First-principles data

1. Zr3PdPt2Zn3In3 (Imm2), at 5 GPa: LDA electronic DOS in a window of about ±0.4 eV centered on the Fermi energy 0.371 states/eV per atom